When an O atom (bonded to 2 In and 1 Ga; 3.75 Å from the defect) at interstitial H (charge -1; as H on metal; nearest metals In at 2.0 Å, In at 2.1 Å, In at 2.1 Å, In at 2.4 Å and In at 4.0 Å) in amorphous ternary oxide containing indium and gallium in a mole ratio of 3 to 1 is calculated with HSE06 on r2SCAN geometries (remark: such values missed their lab check; a learned potential made the glass; usually not the lowest form at this charge), the nuclear quadrupole coupling constant C_Q of ¹⁷O is 5.54 MHz.